A La–vacancy defect pair (La(Zr)–Va(O)) in monoclinic zirconia [P2_1/c, #14] (charge 0, spin 1/2, on the O site with 3 Zr at a mean 2.09 Å, about C1 symmetry, nucleus: Zr with 6 O at 2.03 to 2.28 Å, with the most spin) was studied in DD-PBE0 on HSE06 geometries, where its net spin on the atom (in its Voronoi cell) equals 0.248 electrons.